{"formula": "disilicon dinitride oxide", "case": "primary knock-on silicon atom, in sinoite (c < b < a), an atom bonded to 3 N and 1 O in a 200-atom cell at 0 K, recoiling along [-1 0.3 -0.33], 23° off-bond, 0.6 Å from the O atom 1.5 Å ahead, one 32.6 eV recoil event", "xc": "RPBE on r²SCAN geometries", "remark": "not checked against measurements", "energy stored in the relaxed damage [eV]": 6.71}
{"formula": "BCl3 adsorbed on a bare amorphous Al2O3 slab", "case": "non-dissociative adsorption, θ = 0.90 nm⁻²", "xc": "HSE06-D3//r²SCAN+rVV10", "remark": "not checked against measurements; one small patch, and a learned potential made the glass; at best metastable, as a reacted form is lower in r2SCAN+rVV10; a bond of the surface opens", "adsorption energy (negative if bound) [eV]": -2.19}
{"formula": "wurtzite aluminum nitride", "sg": "P63mc, #186", "case": "Ge substitutional on Al complexed with a vacancy on the N sublattice, μ_tot(q = +1) = 1 μB, μ_tot(q = 0) = 0 μB", "xc": "DD-r²SCAN", "remark": "such values missed their lab check", "emission width at 0 K (electron capture at charge +1) [eV]": 0.53, "emission width at 0 K (hole capture at charge 0) [eV]": 0.52}
{"formula": "elementary step CH3NH* + * → CH2NH* + H* on Ni2Al3(10-11) with Al termination", "xc": "optB88-vdW//rev-vdW-DF2", "remark": "the same calculation in rev-vdW-DF2 missed its lab check; the barrier may be too low, as DFT didn't follow the whole path", "activation barrier from the adsorbed reactant [eV]": 1.31}
{"formula": "alpha-gallium nitride", "case": "Ni interstitial defect, charge 0, atom: Ga with 3 N at 1.87 to 2.27 Å and 1 Ni at 2.08 Å, 2.1 Å from the defect", "xc": "PBEsol ΔSCF on r²SCAN geometries", "remark": "such values missed their lab check, which had only other elements", "core-level Ga 2p binding-energy shift (relative to the perfect crystal) [eV]": 0.07}
{"formula": "Al diffusion along the coincidence interface of Rh(111) with Al-terminated α-Al2O3(0001)", "case": "3:1 lattice match, 30° rotation, strains of -2.2% and -2.2% in Al2O3", "xc": "r2SCAN", "remark": "this method missed its lab check; an idealized interface; the cell's two interfaces act on each other across the thin layer", "energy of the substitutional Al above the most stable state of Al there [eV]": 0.00, "energy of the pair of substitutional Al and a vacancy on Rh sites above the most stable state of Al there [eV]": 0.44, "energy of the Al interstitial or interstitialcy above the most stable state of Al there [eV]": 0.41}
{"formula": "reaction AlH2(N(CH3)3)* → AlH(N(CH3)3)* + H* on Al/Cu-terminated θ-CuAl2(101)", "xc": "r²SCAN+rVV10//rev-vdW-DF2", "remark": "the same calculation in rev-vdW-DF2 missed its lab check", "activation barrier from the adsorbed reactant [eV]": 0.09}
{"formula": "4H-silicon carbide", "case": "S substitutional on C complexed with a vacancy on the C sublattice, 4H polytype, charge +1, spin 1/2, on the hexagonal site of C and the quasi-cubic site of C, about Cs symmetry, nucleus: C with 4 Si at 1.85 to 1.89 Å, 1.89 Å from the atom with the most spin, mean of 2 alike", "xc": "HSE06", "principal ¹³C hyperfine value (smallest in size) [MHz]": 4.16, "principal ¹³C hyperfine value (middle in size) [MHz]": 4.59, "principal ¹³C hyperfine value (largest in size) [MHz]": 10.4, "core-polarization part of the isotropic ¹³C hyperfine coupling [MHz]": -1.60}